Formula  Symmetry  System  Functional  Remark  Result
monoclinic Ag2In2GeO6  C2/m  (010) facet, 9.5 Å thick film  DFT (PBEsol)  -  surface energy 1.04 J/m²
hexagonal LaAuSi (lanthanum gold silicide)  P6_3mc  neutral vacant lanthanum site, 24-atom supercell, elemental reference states  DFT (LDA)  doubtful: it includes the strain energy of another functional's geometry  formation energy 4.58 eV